Simulation summary

Compound  Space group  System  Functional  Result
CoAg5  P4/mmm  -  PBEsol+SOC  density of states within about 0.2 eV of the Fermi level 0.747 states/eV per atom; largest spin moment on one atom 1.813 μB; largest orbital moment on one atom, in size 0.151 μB
Mg$_{3}$Y$_{3}$PtSi$_{2}$  P$\bar{6}$2m  -  HSE06  density of states within about 0.2 eV of the Fermi level 0.242 states/eV per atom
2H-NbS2  P63/mmc  +4.5% shear strain between [1-100] and [0001]  HSE06+D3(BJ)  density of states within about 0.2 eV of the Fermi level 0.710 states/eV per atom; energy relative to the unstrained cell 3.003 meV/atom; shear stress 1.155 GPa
CaYRh$_{2}$  Fm$\bar{3}$m  keeping the CaYPt$_{2}$ lattice  HSE12s+SOC  density of states within about 0.2 eV of the Fermi level 0.310 states/eV per atom; mean Fermi velocity 8.644 10⁵ m/s